| crystal | space group | case | theory | remark | overall reaction energy per atom removed [eV] |
|---|---|---|---|---|---|
| bulk solid phase of MgCl2 | R-3m | etch reaction MgCl2(s) + 2 HNMe2(g) → Mg(NMe2)2(g) + 2 HCl(g) | HSE06-D3(BJ)//r²SCAN+rVV10 | only r2SCAN+rVV10 has a lab check's verdict | 6.09 |
| bulk solid phase of CoCl2 | R-3m | etch reaction CoCl2(s) + 2 THF(g) → CoCl2(THF)2(g) | rev-vdW-DF2//r²SCAN+rVV10 | only r2SCAN+rVV10 has a lab check's verdict | 0.18 |
| amorphous-state AlF3 | - | reaction Al* + 3 F* + 2 Ga(NMe2)3(g) → Al vacancy + AlF(NMe2)2(g) + 2 GaF(NMe2)2(g) at a top Al atom (originally bonded to 5 F), surface area of 1.39 nm² per cell | rev-vdW-DF2//r²SCAN+rVV10 | r2SCAN+rVV10 missed its lab check on which materials etch; one site of one small amorphous model | 4.21 |
| fluorinated bixbyite In2O3(111), with 3.4 F per nm² | - | reaction In* + 3 F* + 2 HNMe2(g) → In vacancy + InF(NMe2)2(g) + 2 HF(g) at a top In atom (originally bonded to 3 O and 3 F), 1.78 nm² cell | rev-vdW-DF2//r²SCAN+rVV10 | r2SCAN+rVV10 missed its lab check on which materials etch | 6.37 |
| bulk solid phase of ZnF2 | P42/mnm | etch reaction ZnF2(s) + HCOOH(g) → ZnF(HCOO)(g) + HF(g) | rev-vdW-DF2//r²SCAN+rVV10 | only r2SCAN+rVV10 has a lab check's verdict | 2.08 |
| fluorinated m-HfO2(-111) with 18.3 F/nm² | - | reaction Hf* + 4 F* + 2 NH3(g) → Hf vacancy + HfF4(NH3)2(g) at a top Hf atom (originally bonded to already come out onto the surface, 6.3 Å from its site, and has 6 F), surface: rebuilt, cell area: 1.31 nm² | HSE06-D3(BJ)//r²SCAN+rVV10 | not checked against measurements; the surface has many rebuilt forms, and lower ones may exist; the surface is metastable, as it has a lower form | 0.74 |
| bulk solid phase of YF3 | Pnma | etch reaction YF3(s) + CH3OH(g) → YF2(OCH3)(g) + HF(g) | HSE06-D3(BJ)//r²SCAN+rVV10 | only r2SCAN+rVV10 has a lab check's verdict | 5.02 |
| (100) surface of LiF | - | reaction Li* + F* + HBr(g) → Li vacancy + LiBr(g) + HF(g) at a top Li atom (originally bonded to 5 F), surface area of 1.18 nm² per cell | ωB97M-V//r²SCAN+rVV10 | r2SCAN+rVV10 missed its lab check on which materials etch | 3.56 |
| GaF3(01-12) at its sixfold site | - | reaction Ga* + 3 F* + 2 SiCl4(g) → Ga vacancy + GaFCl2(g) + 2 SiFCl3(g) at a top Ga atom (originally bonded to 6 F), 2.01 nm² cell | HSE06-D3(BJ)//r²SCAN+rVV10 | r2SCAN+rVV10 missed its lab check on which materials etch | 2.32 |
| amorphous HfO2 with 6.7 F/nm² | - | reaction Hf* + 4 F* + 4 C2H6(g) → Hf vacancy + Hf(C2H5)4(g) + 4 HF(g) at a top Hf atom (originally bonded to 5 F and 1 O), surface area of 1.19 nm² per cell | rev-vdW-DF2//r²SCAN+rVV10 | r2SCAN+rVV10 missed its lab check on which materials etch; one patch of a glass that a learned potential made; the surface is metastable, as it has a lower form | 13.30 |
| bulk solid phase of LaCl3 | P63/m | etch reaction LaCl3(s) + 2 NH3(g) → LaCl3(NH3)2(g) | RPBE//r²SCAN+rVV10 | only r2SCAN+rVV10 has a lab check's verdict | -0.25 |
| amorphous Al2O3 with 7.2 F per nm² | - | reaction Al* + 3 F* + 3 SiI4(g) → Al vacancy + AlI3(g) + 3 SiFI3(g) at a top Al atom (originally bonded to 2 O and 2 F), 1.11 nm² cell | r²SCAN+rVV10 | this method missed its lab check on which materials etch; one patch of a glass that a learned potential made; the surface is metastable, as it has a lower form | 2.56 |
| fluorinated bixbyite Y2O3(111), with 3.1 F per nm² | - | reaction Y* + 3 F* + Al(CH3)3(g) → Y vacancy + YF2(CH3)(g) + AlF(CH3)2(g) at a top Y atom (originally bonded to 3 O and 3 F), 1.94 nm² cell | rev-vdW-DF2//r²SCAN+rVV10 | r2SCAN+rVV10 missed its lab check on which materials etch | 8.43 |
| fluorinated (110) face of rutile-phase SnO2 carrying 9.3 fluorine atoms per square nanometer | - | reaction Sn* + 4 F* + Si(CH3)3(OCH3)(g) → Sn vacancy + SnF3(OCH3)(g) + SiF(CH3)3(g) at a top Sn atom (originally bonded to 5 O and 1 F), surface area of 1.29 nm² per cell | RPBE//r²SCAN+rVV10 | r2SCAN+rVV10 missed its lab check on which materials etch; its electronic state is in doubt; sensitive to the slab's thickness | 2.31 |
| (10-14) surface of NiCl2 | - | reaction Ni* + 2 Cl* + 2 PEt3(g) → Ni vacancy + NiCl2(PEt3)2(g) at a top Ni atom (originally bonded to 5 Cl), surface area of 1.44 nm² per cell | rev-vdW-DF2//r²SCAN+rVV10 | not checked against measurements; another spin state is close in energy; its electronic state is in doubt | -0.87 |
| fluorinated m-ZrO2(-111) with 18.0 F/nm² | - | reaction Zr* + 4 F* + HCOOH(g) → Zr vacancy + ZrF3(HCOO)(g) + HF(g) at a top Zr atom (originally bonded to already come out onto the surface, 6.4 Å from its site, and has 6 F), surface: rebuilt, cell area: 1.33 nm² | r²SCAN+rVV10 | this method missed its lab check on which materials etch; the surface has many rebuilt forms, and lower ones may exist; the surface is metastable, as it has a lower form | 2.74 |
| β-ZrF4(-111) surface | - | reaction Zr* + 4 F* + 4 Hacac(g) → Zr vacancy + Zr(acac)4(g) + 4 HF(g) at a top Zr atom (originally bonded to 6 F), surface area of 1.80 nm² per cell | rev-vdW-DF2//r²SCAN+rVV10 | r2SCAN+rVV10 missed its lab check on which materials etch | 2.46 |
| (111) surface of SrF2 | - | reaction Sr* + 2 F* + pyridine(g) → Sr vacancy + SrF2(py)(g) (py = pyridine) at a top Sr atom (originally bonded to 7 F), surface area of 1.29 nm² per cell | rev-vdW-DF2//r²SCAN+rVV10 | not checked against measurements | 5.31 |
| bulk NiO | Fm-3m | etch reaction NiO(s) + 2 CH3OH(g) → Ni(OCH3)2(g) + H2O(g) | rev-vdW-DF2//r²SCAN+rVV10 | only r2SCAN+rVV10 has a lab check's verdict | 1.60 |
| LaF3(0001) | - | reaction La* + 3 F* + H2O(g) → La vacancy + LaF2(OH)(g) + HF(g) at a top La atom (originally bonded to 9 F), 1.33 nm² cell | r²SCAN+rVV10 | this method missed its lab check on which materials etch | 7.02 |
| bulk solid phase of InF3 | R-3c | etch reaction InF3(s) + 3 C2H6(g) → In(C2H5)3(g) + 3 HF(g) | r²SCAN+rVV10 | - | 6.62 |
| bulk ZnO | P63mc | etch reaction ZnO(s) + 2 HCl(g) + N2H4(g) → ZnCl2(N2H4)(g) + H2O(g) | RPBE//r²SCAN+rVV10 | only r2SCAN+rVV10 has a lab check's verdict | -1.51 |
| β-ZrF4(100) | - | reaction Zr* + 4 F* + 2 Hhfac(g) → Zr vacancy + ZrF2(hfac)2(g) + 2 HF(g) at a top Zr atom (originally bonded to 6 F), 1.54 nm² cell | RPBE//r²SCAN+rVV10 | r2SCAN+rVV10 missed its lab check on which materials etch | 1.07 |
| surface-fluorinated β-Ga2O3(010), 11.6 F nm⁻² | - | reaction Ga* + 3 F* + NH3(g) → Ga vacancy + GaF3(NH3)(g) at a top Ga atom (originally bonded to 3 F and 2 O), surface area of 1.37 nm² per cell | r²SCAN+rVV10 | not checked against measurements; the surface is metastable, as it has a lower form | 3.24 |